Calculated properties

formula; symmetry; case; theory; remark; result
free-standing ZrO2 slab (parent phase: monoclinic P21/c, orientation: (111), cation layers: 5); -; Cl substituted for O at 2 Cl per O, 1 O replaced per 49 Å² on each face; r²SCAN+rVV10; not checked against measurements; "mean bond length of Cl bound to 1 cation (at the face with the higher vacuum level) 2.41 Å; mean Bader charge of Cl bound to 1 cation (at the face with the higher vacuum level) -0.64 e; average bond length d_avg of Cl coordinated to 2 metal atoms at the surface with higher E_vac 2.63 Å; mean atoms-in-molecules (AIM) charge per Cl atom bonded to 2 cations at the face whose vacuum level lies higher -0.71 e; average bond length d_avg of O coordinated to 2 metal atoms at the surface with higher E_vac 1.97 Å; mean atoms-in-molecules (AIM) charge per O atom bonded to 2 cations at the face whose vacuum level lies higher -1.20 e"
low-density non-crystalline InGaZnO4 (mass density 5.24 g/cm³); -; "Zn atom (neighbours O at 1.82, 1.94 and 1.97 Å; nearest metal Ga at 2.67 Å; 1.77 Å from the defect) at an O vacancy (charge +2; the missing O was bonded to 1 Ga and 3 Zn; nearest metals Zn at 1.8 Å, Ga at 2.0 Å, Zn at 2.8 Å, Zn at 2.8 Å and In at 3.5 Å)"; r²SCAN ΔSCF; "not checked against measurements; a learned potential made the glass; includes a lasting rearrangement of the glass; without the cell's charged background, about 0.2 eV higher per unit of positive charge"; ΔBE(Zn 2p) relative to the Zn mean in the defect-free film 0.64 eV
alpha-aluminium oxide; R-3c; N at the O position, charge -1, C2 symmetry, local vibrational mode: the only one; r2SCAN; its lab check passed, but had no case like this; change in harmonic vibrational frequency on ¹⁵N labelling of the ¹⁴N atom of the defect -23.5 cm-1
F-terminated Si(111) with one F per top-layer Si atom; -; "etch step (*Si)SiF3 + F(g) → *Si• + SiF4(g) (F• breaking the last Si-Si back bond; once the site has reacted with 2 F2), 1.15 nm² supercell"; rev-vdW-DF2//r²SCAN+rVV10; "not checked against measurements; an adsorbed atom starts beneath the surface"; overall reaction energy, separated reactants to separated products -4.94 eV
gas-phase dissociation RhCp(NCMe)⁻ → Rh(NCMe)⁻ + Cp; -; NCMe: acetonitrile; ωB97M-V//ωB97X-D3(BJ); "not checked against measurements; spin-contaminated; a ground state's spin is unsure"; dissociation energy (T = 0 K) 2.81 eV
H2O on the Mo/Si-terminated (110) surface of tetragonal MoSi2; -; -; detailed balance with unit sticking on optB88-vdW//rev-vdW-DF2; the same calculation in rev-vdW-DF2 missed its lab check on binding energies; "lg(k_des/s⁻¹) at T = 200 °C 8.1; lg(k_des/s⁻¹) at T = 300 °C 9.3; lg(k_des/s⁻¹) at T = 400 °C 10.0"
bare ruthenium(0001); -; dicobalt hexacarbonyl tert-butylacetylene adsorbed, surface cell area 1.01 nm²; RPBE//r²SCAN+rVV10; "not checked against measurements; the adsorbed molecule has a nearly broken bond"; molecular ΔE_ads (negative for binding) -2.49 eV
baddeleyite-type hafnium dioxide; -; B at the Hf position, charge +1, spin 1, about C1 symmetry, nucleus: O with 3 Hf at 2.11 to 2.24 Å and 1 O at 2.19 Å, 3.84 Å from the atom with the most spin; HSE06; a lower, rearranged state exists; "isotropic hyperfine interaction with the oxygen-17 nucleus -19.2 MHz; anisotropic ¹⁷O hyperfine coupling constant b (A∥ = a + 2b) -52.1 MHz; quadrupolar coupling constant χ of oxygen-17 -10.8 MHz; η_EFG 0.09; ∫(ρ↑ − ρ↓) dV over the atom's Voronoi cell 0.663 electrons; PAW-sphere s spin population of the atom 0.010 electrons"
adsorbed MoCl5 on Mo(110) with preadsorbed H at 5.3 atoms/nm²; -; supercell area of 1.12 nm²; rev-vdW-DF2; it may split as it lands; "sum of net atomic Bader charges over the adsorbate -1.80 e; work function change upon adsorption, ΔΦ 0.56 eV; highest unscaled harmonic adsorbate frequency ω_max 345 cm-1"
O2 (one molecule) on hexagonal bilayer SiO2 (free-standing, no defects); -; at the vdW adsorption minimum; r²SCAN+rVV10; -; "center-of-mass height h_COM measured from the sheet midplane 4.40 Å; acute angle between the molecule's axis and the sheet's normal 50 degrees; net molecular charge (Bader) -0.01 e; shortest distance from the molecule's O to the sheet's O 3.16 Å; O-O bond length in the molecule 1.223 Å; maximum displacement magnitude u_max among sheet atoms 0.02 Å"
amorphous Si3N4 with 4.3 NH2 and 4.3 NH per nm²; -; HfCl4 adsorbed, 1.16 nm² cell; transition-state theory on HSE06-D3(BJ)//r²SCAN+rVV10; "not checked against measurements; one patch of a glass that a learned potential made; the slab has a lower form"; "activation energy for molecular desorption from the Arrhenius equation at 250 °C 2.23 eV; log10 of the molecular desorption rate constant in s⁻¹ at 150 °C -8.9; log10 of the molecular desorption rate constant in s⁻¹ at 250 °C -3.8; log10 of the molecular desorption rate constant in s⁻¹ at 350 °C -0.3; log10 of the molecular desorption rate constant in s⁻¹ at 450 °C 2.1"
clean (010) face of orthorhombic NiSi (Pnma, shortest axis b); -; "C atom (in C2H5; bonded to 2 H and C, and to Si of the surface) of reacted ZnEt2 (split into C2H5Zn (on Ni and Si) and C2H5 (on Si)), areal coverage of 0.44 per square nanometer"; r²SCAN ΔSCF on r²SCAN+rVV10 geometries; "not checked against measurements; the thin slab distorts; the surface is metastable, as it has a lower form; other products may be lower"; "core-level C 1s binding-energy shift (relative to C bonded to 2 H, C and Zn in gaseous ZnEt2, after adding the adsorbate-free surface's work function) -1.09 eV; initial-state part of the C 1s shift (relative to C bonded to 2 H, C and Zn in gaseous ZnEt2, after adding the adsorbate-free surface's work function) 1.07 eV; final-state (screening) part of the C 1s shift (relative to C bonded to 2 H, C and Zn in gaseous ZnEt2, after adding the adsorbate-free surface's work function) -2.16 eV"
clean RuAl(110) surface; -; "surface Ru atom (bonded to 6 Al and 4 Ru, and to 2 Cl of the adsorbate; 0.2 Å above the adsorbate-free surface's top heavy atom) beside reacted GeCl4 (split into ClGe (on Ru) and 3 × Cl (on Al and Ru)), areal coverage of 1.00 per square nanometer"; r²SCAN on r²SCAN+rVV10 geometries; other products may be lower; "Bader atomic charge q(Ru) in the electronic ground state -1.17 e; final-state Bader charge of Ru, including the core-hole charge -1.07 e"
ScCl3(AsH3)(g) dissociating to ScCl3(g) and AsH3(g); -; -; ωB97M-V//ωB97X-D3(BJ); not checked against measurements; bond dissociation energy D_0 0.77 eV
hydroxylated β-Ga2O3(010), with 5.8 terminal OH and 5.8 bridging OH per nm²; -; "surface Ga atom (bonded to 4 O; 3.4 Å below the surface's top heavy atom; one of 4 alike)"; r²SCAN on r²SCAN+rVV10 geometries; -; "Bader atomic charge q(Ga) in the electronic ground state 1.91 e; final-state Bader charge of Ga, including the core-hole charge 2.32 e"
OsLuB2; Pnma; crystal structure from r2SCAN, cell edges b, a, c in order of increasing length; r²SCAN + Boltzmann transport with a constant mean free path; "this method missed its lab check; the bands' parts of the mean Hall coefficient nearly cancel, so unequal scattering could change even its sign"; "apparent carrier density 1/(e·abs(⟨R_H⟩)) at 295 K 3.37 ×10²² cm⁻³; Hall mobility at 295 K normalized to a 1 nm mean free path 0.592 cm² V⁻¹ s⁻¹"
CH2 adsorbed on Al-terminated θ-CuAl2(001); -; -; optB88-vdW//rev-vdW-DF2; the same calculation in rev-vdW-DF2 missed its lab check; formation energy relative to CH4(g) and H2(g) 0.20 eV
a-InGaZnO (In:Ga:Zn = 3:1:2); -; "O atom (bonded to 2 Ga and 1 Zn; 3.63 Å from the defect) at interstitial H (charge -1; as a hydroxyl; nearest metals Zn at 2.2 Å, In at 2.5 Å, In at 2.7 Å, Ga at 3.3 Å and Ga at 3.3 Å)"; LAK on r²SCAN geometries; "such values missed their lab check; a learned potential made the glass; the structure isn't a minimum in HSE06; it may ionize in a larger cell; metals trap two of the electrons, and in HSE06 such forms are almost never as stable as charge +1; includes a lasting rearrangement of the glass; the sign means little, as η is near 1"; ¹⁷O NMR quadrupolar coupling parameter C_Q 5.75 MHz
a parallel bilayer of InSe in AbbA BccB stacking; -; sites lettered from the bottom, anions in capitals; optB86b-vdW; "not checked against measurements; sensitive to the choice of valence shells"; perpendicular distance between facing atomic planes of neighbouring layers 3.017 Å
beryllium-doped tetragonal ZrO2 (space group P42/nmc) with Be on 3.12% of its cation sites and compensating vacancies on 1.56% of its O sites; -; polar-phase (111) in-plane lattice, ε_∥ = -2%, this phase in its lowest-energy epitaxial orientation, single quasirandom Zr31BeO63 supercell; r²SCAN+rVV10; -; "density (ρ) 5.983 g/cm^3; effective polar phonon frequency ω_eff 228 cm-1"
rutile phase of TiO2; -; (110) film clamped to the lattice of MoO2, space group Imma, the ideal rutile cell's axes a ≤ b, single domain at 0 K and fixed strain; LDA; "the same calculation in r2SCAN+rVV10 missed its lab check; undoped rutile TiO2 comes out much too soft"; "ΔD/(ε_0 ΔE) normal to the film between E = ±1 MV/cm 62.2; electric-field-induced polarisation normal to the film plane at 1 MV/cm 5.42 μC/cm²; dielectric energy storage density under a field of 1 MV/cm perpendicular to the film 2.67 J/cm³"
reaction TiCpNCl* → TiCpN* + Cl* on N/Ti-terminated TiN(100); -; -; r²SCAN+rVV10//rev-vdW-DF2; this method puts whole depositions too far uphill; reaction energy for separately adsorbed reactants and products 0.78 eV
fcc Ir(111) roughened by a half-monolayer strip of its own atoms between two straight steps; -; terraces ~14.1 Å wide, 77 Å² lateral cell; PBEsol + SOC + Boltzmann transport; the same calculation in r2SCAN missed its lab check; "surface diffuseness 1 − p (0 = fully specular) 0.713; resistivity size-effect coefficient per surface, Δρ × t, thick-film limit, average over current directions 4.44 μΩ cm nm; surface-scattering resistivity × thickness per surface of a thick film, for transport along the steps in the [10-1] direction 3.72 μΩ cm nm; Δρ_⊥·t per surface in the large-thickness limit (current across the steps, along [1-21]) 5.16 μΩ cm nm"
NH3 on fluorinated anatase TiO2(101) (5.2 terminal and 5.2 bridging F per nm²); -; adsorbed as the whole molecule, 0.86 per square nanometre; RPA+rSE@PBEsol//r²SCAN+rVV10; not checked against measurements; adsorption energy (negative if bound) -0.77 eV